Computed values

tetragonal Mo₂LaRbO₈ (P4/nnc, tetragonal); HSE06; average volume per atom: 16.7 Å3/atom